Computed values

crystal; symmetry; functional; result
CaPt4Sn2; P42/mnm; DFT (r2SCAN); "average net Bader charge per Ca atom 1.45 e; average net Bader charge per Pt atom -0.72 e; average net Bader charge per Sn atom 0.71 e"
C17H14O7; P-1; r²SCAN+rVV10; "average net Bader charge per C atom 0.34 e; average net Bader charge per H atom 0.19 e; average net Bader charge per O atom -1.19 e"